DFT results

formula & symmetry & functional & result \\
\hline
Nb2V4W5 & P-1 & r²SCAN & CIELAB lightness L* 80; a* coordinate in CIELAB color space 0.00; colour coordinate b* 2; C* (CIELAB color) 2 \\
monoclinic Pd$_{3}$NiTiZr$_{2}$As$_{4}$ & Pm & r²SCAN & average volume of zirconium atoms by Bader partitioning 13.7 Å³; average volume of titanium atoms by Bader partitioning 10.8 Å³; average volume of nickel atoms by Bader partitioning 13.0 Å³; average volume of palladium atoms by Bader partitioning 17.9 Å³; average volume of arsenic atoms by Bader partitioning 20.8 Å³ \\